compound; symmetry; case; method; remark; result
Sc-substituted polar orthorhombic ZrO₂ with Sc on 12.5% of cation sites and 3.12% of the O sites vacant to compensate it; -; clamped to the polar phase's (111) plane at 0% biaxial strain, in its own lowest orientation, one quasi-random Zr28Sc4O62 cell; DFT-PBEsol; "not checked against measurements; the polar phase is strongly distorted; the best-oriented polar phase is strongly distorted"; energy referenced to the polar Pca21 film 0.0 meV per formula unit
monoclinic zirconium oxide; P2₁/c, no. 14; Rh(Zr) defect; DD-RSH-CAM; this charge state isn't settled; "r_min(Rh–O), charge state q = -5 1.94 Å; Δr(Rh) from the lattice site, q = -5 1.37 Å"
reaction of H₃O⁺(aq) with the GaAs model cluster GaCl₂(H₂O)-AsH₂ that hydrolyzes the Ga–As bond; -; 3 further explicit waters, etchant at 1 mol/L, hydrolysis; ωB97M-V/SMD//B3LYP-D4; "this method missed its lab check; includes the metal's uptake of water; the metal may hold too few waters"; relative Gibbs free energy of the intermediate at 25 °C (bond not yet cleaved, nothing new on the metal centre apart from water, separated reactants = 0) 25.4 kJ mol⁻¹
polar orthorhombic (Pca21) ZrO2 with La on 12.5% of the cation sites and compensating vacancies on 3.12% of the O sites; -; clamped to the polar phase's (001) plane at -2% biaxial strain, in its own lowest orientation, one quasi-random Zr28La4O62 cell; DFT-PBEsol; "not checked against measurements; the best-oriented polar phase is strongly distorted"; energy with respect to the monoclinic-phase film -33.5 meV per formula unit